Computed values

r²SCAN predicts that RhAgKF6 (space group P312) has a computed band gap of the insulating spin channel of 2.73 eV.
r²SCAN gives AlMnCa2Se5 (space group Cmc2_1) a computed band gap of the insulating spin channel of 1.84 eV.
r2SCAN+U gives Li5Ni4CoO10 (space group C2/m) a computed band gap of the insulating spin channel of 2.50 eV.
r2SCAN+U gives Pu2Tl2Cl7 (space group Cmmm) a computed band gap of the insulating spin channel of 4.28 eV.
r2SCAN+rVV10 predicts that Mn3Te8 (space group R-3) has a computed band gap of the insulating spin channel of 1.05 eV.
r²SCAN predicts that PuAg6F12 (space group R-3) has a computed band gap of the insulating spin channel of 2.21 eV.
r²SCAN predicts that Na3SrNp2S6 (space group C2/m) has a computed band gap of the insulating spin channel of 3.11 eV.
r²SCAN gives ScLi2Rb3F9 (space group P-3m1) a computed band gap of the insulating spin channel of 7.68 eV.
r2SCAN+U gives BiMn6O12P (space group F-43m) a computed band gap of the insulating spin channel of 3.47 eV.
r²SCAN gives Np3CrNa3S8 (space group R-3m) a computed band gap of the insulating spin channel of 3.01 eV.
r2SCAN+U gives GaCu2SrF8 (space group P-1) a computed band gap of the insulating spin channel of 3.89 eV.
r²SCAN predicts that AgRb2CsF5 (space group Immm) has a computed band gap of the insulating spin channel of 4.14 eV.
r2SCAN+U gives IrCoYb2O6 (space group C2/m) a computed band gap of the insulating spin channel of 2.48 eV.
r²SCAN gives Zn4RhZr (space group F-43m) a computed band gap of the insulating spin channel of 0.65 eV.
r2SCAN+rVV10 gives NpCr2Tl3Se6 (space group C2/m) a computed band gap of the insulating spin channel of 0.84 eV.
r²SCAN gives RaNb2F11 (space group Ibam) a computed band gap of the insulating spin channel of 5.59 eV.
r2SCAN+rVV10 gives BiAuEuSr (space group F-43m) a computed band gap of the insulating spin channel of 0.65 eV.
r2SCAN+U predicts that Ga4Mn3CaO12 (space group Im-3) has a computed band gap of the insulating spin channel of 4.01 eV.
r2SCAN+U gives Ce3PuO7 (space group Cmcm) a computed band gap of the insulating spin channel of 3.72 eV.
r²SCAN predicts that Na3Cd2ZrO6 (space group C2/m) has a computed band gap of the insulating spin channel of 3.35 eV.
r2SCAN+rVV10 predicts that RhRb2Cl6 (space group Fm-3m) has a computed band gap of the insulating spin channel of 2.02 eV.
r2SCAN+rVV10 predicts that Pt3ZnO8 (space group R-3m) has a computed band gap of the insulating spin channel of 2.15 eV.
r2SCAN+rVV10 gives AmI4 (space group P-1) a computed band gap of the insulating spin channel of 2.03 eV.
r2SCAN+rVV10 predicts that Np3PaLi4Te8 (space group R-3m) has a computed band gap of the insulating spin channel of 1.86 eV.